Calculated properties

1. TiCoAl2 (Cmcm, No. 63): r²SCAN shear modulus 70 GPa, E 180 GPa
2. palladium diphosphide (C2/c, No. 15): HSE calculated band gap E_g 1.01 eV; vs measured: band gap = 0.65 eV
3. LiRhSn4 (I4/mcm, No. 140): GGA-PBE density 7.52 g/cc, energy relative to competing phases -36 meV per atom, cohesive energy 3.69 eV/atom, Fermi-level density of states 0.27 per eV per atom
4. NiRhP (P4/nmm, No. 129), (100) surface plane, ISPIN = 1: r²SCAN work function Φ 4.98 eV
5. Cs2NbVBr6 (P-3m1, No. 164): r2SCAN+U+rVV10 magnetic moment per atom 0.60 Bohr magnetons per atom
6. Cs2ThF6 (P-3m1): r²SCAN density 5.25 g/cc, cohesive energy 5.19 eV/atom
7. K2RuNbO6 (P4/mmm): r²SCAN heat of formation -2.07 eV/atom
8. Li2CoF4 (P1): r²SCAN (remark: the magnetic order is undecided) magnetic moment per atom 0.21 Bohr magnetons per atom
9. Cs2SiS3 (C2/m): HSE calculated band gap E_g 4.06 eV
10. calcium hafnate (R-3, No. 148): r2SCANh calculated band gap E_g 6.51 eV
11. Li6Mn3O2F8 (P-4m2): r2SCAN+U maximum on-site magnetic moment 4.14 Bohr magnetons, saturation magnetisation μ_0M_s 0.00 T, E(lowest non-FM order) − E(FM) -66 meV per magnetic atom
12. BaSrSn (Pnma): r²SCAN volume 41.5 Å³/atom